Calculated properties

With transition-state theory on r2SCAN+rVV10, we obtain for the reaction Ru(cymene)(chd) → Ru(cymene)* + chd (Ru(cymene)(chd) = (1,3-cyclohexadiene)(p-cymene)ruthenium) on a-WO$_{3}$ with 4.1 OH/nm² (W native oxide model) (1.46 nm² periodic slab, gas held at 10 Pa) (remark: this method missed its lab check on sticking probabilities; a lower path may exist; an electron probably moves on adsorption; an upper limit; from a constrained structure, not a true saddle; one patch of a glass that a learned potential made; the adsorbed molecule is an ion; with estimated vibrations) an Arrhenius activation energy of the surface reaction starting from the adsorbed state at 250 °C of 1.93 eV, a log10 of the prefactor of the reaction from the adsorbed state in s⁻¹ at 250 °C of 13.5 and a lg(k/s⁻¹) for the reaction starting from the adsorbed state, 250 °C of -5.1. Calculations on the removal of one surface atom as GeF4(g) on initially unpassivated, dimerized germanium (100) in the buckled p(2×2) structure, after adsorbing 7.8 fluorine atoms per nm² (1.28 nm² surface cell) with r2SCAN+rVV10 (remark: not checked against measurements; a rebuilt layer, which a real surface needn't reach; an upper bound) yield an E$_{removal}$ (easiest site found, any ligands from the surface) of 3.25 eV. With transition-state theory on r2SCAN+rVV10, we obtain for the reaction O-HfCl3* + H2O → O-HfCl2(OH)* + HCl (co-reactant's ligand exchange; following O-H* + HfCl4 → O-HfCl3* + HCl; the grafted Hf is bonded to one O and one OH of the surface) on amorphous HfO$_{2}$ with 6.7 OH/nm² (1.19 nm² surface cell) (remark: this method missed its lab check on barriers; one patch of a glass that a learned potential made; the barrier may be largely the molecule's release from another site; the products lie above the transition state) a log10(k/s⁻¹) from the adsorbed state at 400 °C of 5.7. Calculations on wurtzite Zn$_{0.67}$Mg$_{0.33}$O alloyed with Ca at 8.33% of the cation sites (no applied stress, one SQS realization with cell contents Zn$_{28}$Mg$_{16}$Ca$_{4}$O$_{48}$) with GGA-PBEsol (remark: the same calculation in r2SCAN+rVV10 missed its lab check) yield an ε$_{xx}$^∞ (x ⊥ c) of 3.97 and a high-frequency dielectric constant parallel to the c axis of 4.05.